- Al3BS6 [Cm]: r²SCAN computed band gap 1.78 eV
- K3AuSn4 [Pmmn]: HSE06 computed band gap 0.79 eV